Computed values

Mn₅Au [Cmmm, #65] by PBEsol -> electronic density of states near the Fermi level (within about 0.4 eV) 1.109 states/eV per atom, G_VRH 111.3 GPa, polycrystalline Young's modulus (Hill) 264.8 GPa, max. Γ phonon freq. (computed cell) 264.7 cm^-1, maximum local spin moment 2.748 μB, ν (Hill average) 0.190
Nb₄CoNi₃Si₄ [Pm, #6] by mBEEF -> electronic density of states near the Fermi level (within about 0.4 eV) 0.572 states/eV per atom
Y₂Co₆Al₃B [P-6m2, #187], -3% [0001] uniaxial strain, lateral dimensions fixed by r2SCAN -> electronic density of states near the Fermi level (within about 0.4 eV) 0.670 states/eV per atom, maximum local spin moment 0.736 μB
GeSi₄C₂ [R3m, #160], (0001) in-plane biaxial strain of +1.5% by GFN1-xTB (tight binding) -> electronic density of states near the Fermi level (within about 0.4 eV) 0.151 states/eV per atom
Mo₅S₆ [P-31c, #163] by OFR2 -> electronic density of states near the Fermi level (within about 0.4 eV) 0.653 states/eV per atom
Zr₄S₅Se₂Te [P3m1, #156], 6 GPa by rev-vdW-DF2 (remark: doubtful: the average over energy may be far from the value at the Fermi level itself, and can even change the other way) -> electronic density of states near the Fermi level (within about 0.4 eV) 0.458 states/eV per atom
Fe3CoNi12 [P4/mmm] by vdW-DF-cx -> electronic density of states near the Fermi level (within about 0.4 eV) 1.037 states/eV per atom, DOS spin polarization near EF -65.26 %, maximum local spin moment 2.883 μB
CrPd₁₂ [Im-3, #204] by PBEsol (remark: not the ground state) -> electronic density of states near the Fermi level (within about 0.4 eV) 1.444 states/eV per atom, DOS spin polarization near EF 21.04 %, maximum local spin moment 1.613 μB
MgCu4P2 [P42/mnm] by EV93 (remark: doubtful) -> electronic density of states near the Fermi level (within about 0.4 eV) 0.137 states/eV per atom
Mo₂C [Pbcn, #60], (100) in-plane biaxial strain of +0.5% by PBEsol -> electronic density of states near the Fermi level (within about 0.4 eV) 0.557 states/eV per atom, E_strained − E_unstrained 0.783 meV atom⁻¹, avg. in-plane stress (+ = tension) 2.317 GPa
ScB₁₂ [Fm-3m, #225], 6 GPa by HSE06 -> electronic density of states near the Fermi level (within about 0.4 eV) 0.065 states/eV per atom
TaSn₃Se₈ [P2/m, #10] by rev-vdW-DF2 -> electronic density of states near the Fermi level (within about 0.4 eV) 0.259 states/eV per atom
ScTiPbN [P-3m1, #164], P-3m1-type order, 0% pairs of dissimilar atoms by r2SCAN+SOC -> electronic density of states near the Fermi level (within about 0.4 eV) 0.475 states/eV per atom
TaCoSi [P4/nmm, #129] by r2SCAN -> electronic density of states near the Fermi level (within about 0.4 eV) 0.558 states/eV per atom, energy per atom referenced to the F-43m atomic arrangement 583.7 meV atom⁻¹
HfWSi₂C₄ [P3m1, #156], P3m1-type order, 10% pairs of dissimilar atoms by vdW-DF2 -> electronic density of states near the Fermi level (within about 0.4 eV) 0.260 states/eV per atom
FeCu₂Al₄ [R3m, #160] by PBEsol -> electronic density of states near the Fermi level (within about 0.4 eV) 0.426 states/eV per atom
Sc₆Ni₃Zn₃BC₂ [C2/m, #12] by r2SCAN -> electronic density of states near the Fermi level (within about 0.4 eV) 0.654 states/eV per atom
Cu₂PdAuSn₂ [P4/nmm, #129] by rMS-RPBEl -> electronic density of states near the Fermi level (within about 0.4 eV) 0.334 states/eV per atom
Hf₆Co₄Si₃Ge₃ [Amm2, #38] by BEEF-vdW -> electronic density of states near the Fermi level (within about 0.4 eV) 0.734 states/eV per atom
NbTaCu2Al4 [C2] by BEEF-vdW -> electronic density of states near the Fermi level (within about 0.4 eV) 0.695 states/eV per atom
Fe₂Co₂Cu₅Au₃ [Cm, #8] by r2SCAN -> electronic density of states near the Fermi level (within about 0.4 eV) 0.524 states/eV per atom, DOS spin polarization near EF -49.12 %, maximum local spin moment 3.154 μB
Sc₃RhGaAl₂SnGe [Ima2, #46] by PBEsol -> electronic density of states near the Fermi level (within about 0.4 eV) 0.360 states/eV per atom
Zr₂TiMo₉ [Immm, #71] by HSEsol -> electronic density of states near the Fermi level (within about 0.4 eV) 0.509 states/eV per atom
Ba₅ZnCd₅ [Amm2, #38], (001) in-plane biaxial strain of -1% by r2SCAN -> electronic density of states near the Fermi level (within about 0.4 eV) 0.866 states/eV per atom, E_strained − E_unstrained 0.900 meV atom⁻¹, avg. in-plane stress (+ = tension) -0.384 GPa
InAu₂Al₂P₅ [C222₁, #20] by optPBE-vdW -> electronic density of states near the Fermi level (within about 0.4 eV) 0.400 states/eV per atom
FeCoPt [Pnma, #62], in the FeCoNi lattice by HSE06 -> electronic density of states near the Fermi level (within about 0.4 eV) 0.368 states/eV per atom, DOS spin polarization near EF -34.26 %, maximum local spin moment 3.319 μB
Ni3AgIn4 [P4/mmm], P4/mmm order with 50% unlike pairs by LAK -> electronic density of states near the Fermi level (within about 0.4 eV) 0.387 states/eV per atom
Ag₃Mn₃VS₈ [R-3m, #166], (0001) in-plane biaxial strain of -0.75% by PBEsol -> electronic density of states near the Fermi level (within about 0.4 eV) 0.577 states/eV per atom, DOS spin polarization near EF 14.82 %, maximum local spin moment 3.046 μB, E_strained − E_unstrained 0.431 meV atom⁻¹, avg. in-plane stress (+ = tension) -0.451 GPa
C4N5S3 [P-1] by LDA -> electronic density of states near the Fermi level (within about 0.4 eV) 0.184 states/eV per atom
ScCoC [P4₂/mmc, #131], non-spin-polarized by r2SCAN-L -> electronic density of states near the Fermi level (within about 0.4 eV) 0.646 states/eV per atom
MnPdTe [R3m, #160] by LDA -> electronic density of states near the Fermi level (within about 0.4 eV) 0.378 states/eV per atom, maximum local spin moment 3.906 μB
Zr₆SiGe₅ [C2, #5] by MS2 -> electronic density of states near the Fermi level (within about 0.4 eV) 0.365 states/eV per atom